When Cu3RbO2 [P-3m1] is calculated with DFT (r2SCAN), the ΔE_hull is 11 meV/atom, the cohesive energy Ec is 3.80 eV/atom and the mass density is 4.38 g/cc.
When Sr3TiO5 [I4/mcm] is calculated with r2SCAN shifted to the HSE06 gap, the n(E ⊥ c) at 589 nm is 1.91 and the index of refraction for c-polarized light (589 nm) is 1.95.
When Y5CSe4 [I4/mmm] is calculated with DFT (r2SCAN), the plasma frequency ωp is 3.95 eV, the square root of the mean-square Fermi velocity is 6.39 ×10⁵ m/s, the bulk resistivity × electron mean free path is 20.7 ×10⁻¹⁶ Ω m², the smallest principal plasma frequency is 1.78 eV, the highest plasma frequency ωp in any direction is 4.67 eV and the figure of merit ρλ along the optimal transport axis is 15.1 ×10⁻¹⁶ Ω m².
When NH4V3O8 [P21/m] is calculated with r2SCAN+SOC, the valence-band spin-splitting energy is 0.00 meV, the valence-band spin-splitting constant is 0.00 eV Å, the conduction-band spin splitting Δc is 0.00 meV and the CB spin-splitting coefficient α is 0.00 eV Å.
We ran DFT (r2SCAN) on GaIn2Ru2 [P4/mbm] and found that its maximum ρλ over the transport axes is 62.8 ×10⁻¹⁶ Ω m².
When Zn3NiTi4 [P4/mmm] is calculated with DFT (r2SCAN), the Fermi-level DOS projected onto Ti 3d orbitals (per eV per Ti atom) is 0.56, the Fermi-level DOS projected onto Ni 3d orbitals (per eV per Ni atom) is 0.53 and the Fermi-level DOS projected onto Zn 3d orbitals (per eV per Zn atom) is 0.006.
We ran DFT (r2SCAN) on CuIrY2C [P4/mmm] and found that its CIE 1976 lightness is 72, its a* coordinate in CIELAB color space is 0.00, its CIE 1976 b* coordinate is -3 and its CIELAB chroma is 3.
We ran DFT (r2SCAN) on GaPdNiZr [F-43m] and found that its ε2 at 0.5 eV excluding the intraband (Drude) term is 45, its ε2 at 0.75 eV excluding the intraband (Drude) term is 50, its ε2 at 1 eV excluding the intraband (Drude) term is 32, its ε2 at 1.25 eV excluding the intraband (Drude) term is 15, its ε2 at 1.5 eV excluding the intraband (Drude) term is 11 and its ε2 at 2 eV excluding the intraband (Drude) term is 16.